Computed values

Crystal & Symmetry & System & Theory & Result \\
\hline
CuGaSTe & Pm, no. 6 & - & PBE+D3(BJ) & cell volume per atom 24 Å³ per atom \\
C16 Zr$_{2}$Ni(101) slab & I4/mcm, no. 140 & 8.2 Å thick & GGA-PBE & surface energy σ 1.7 J m-2 \\